MS2 gives Ti2Mn2VFeAl2 (space group P-4m2) a net magnetization of 0.9 μB/atom.